Calculated properties

DFT-r2SCAN predicts that an O atom (bonded to 2 In and 2 Zn; to 1 In and 2 Zn without the defect; 3.41 Å from the defect) at an O vacancy (charge +2; the missing O was bonded to 3 In; nearest metals In at 2.3 Å, In at 2.5 Å, In at 2.7 Å, Ga at 3.2 Å and Ga at 3.6 Å) in a-InGaZnO4 (low density, 4.75 g/cc) (remark: not checked against measurements; a learned potential made the glass; without the cell's charged background, about 0.2 eV higher per unit of positive charge; with the core hole its sign may differ) has an initial-state O 1s binding-energy shift (relative to its element's mean in the defect-free film) of 0.56 eV and an initial-state O 1s binding-energy shift (relative to the same atom without the defect) of 0.88 eV.